Computed values

r2SCAN+rVV10 gives BiI2Br (space group C2/m) an electron Fröhlich coupling constant α of 2.88, an electron Fröhlich polaron binding energy E_pol of 41.2 meV, a dimensionless Fröhlich parameter α (holes) of 5.91, an average LO phonon energy of 14 meV and a static dielectric constant used in the polaron calculation of 46.9.
DFT (r2SCAN) predicts that orthorhombic Ga2InP4H3 (space group Cmc21, no. 36) has a smallest direct gap of the r2SCAN band structure underlying the model of 1.78 eV.
r2SCAN, for the best-conducting or the mean polarisation gives orthorhombic lithium zinc germanide (Li7Zn5Ge3) (space group Fmm2, no. 42) (remark: above a zero of ε1 at 2.00 eV that is too damped to count) a lowest plasmon excitation energy (polarization-averaged or polarized along the best-conducting direction) of 13.58 eV.
DFT (PBEsol) predicts that trigonal sodium strontium silver phosphide (NaSrAg2P2) (space group P-3m1, no. 164) has an e-ph-limited resistivity at 300 K, minimised over current direction of 12.32 μΩ cm, an electrical resistivity anisotropy ratio (max/min) of 61.16, an electron-phonon resistivity at 77 K in the Ziman approximation of 2.85 μΩ cm, a phonon-limited (1/ρ)(dρ/dT) at T = 300 K of 0.37 % per K, an electron momentum relaxation time at 300 K (Drude model) of 18.9 fs and a ħω_p (PBEsol) of 3.76 eV.
r2SCAN+rVV10 predicts that Tl4BaV2O8 (space group Cmc21) has a ΔEf of -2.10 eV per atom.
DFT (r2SCAN) predicts that hexagonal intermetallic Ca2ZnGa3 (space group P6/mmm, no. 191) has a crystal density of 4.58 g/cm^3, an energy above the convex hull of competing phases of 21 meV atom⁻¹, a cohesive energy Ec of 2.88 eV per atom and a density of states at the Fermi level of 0.31 per eV per atom.
hybrid DFT (HSE06) gives cubic YCs2IO6 (space group Fm-3m, no. 225) a calculated direct band gap of 3.91 eV, a crystal density of 6.28 g/cm^3 and an energy above the convex hull of competing phases of 128 meV atom⁻¹.
DFT (r2SCAN) gives tetragonal intermetallic NaMg2CdIn2 (space group P4/mmm, no. 123) a room-temperature resistivity of 8.6 μΩ cm.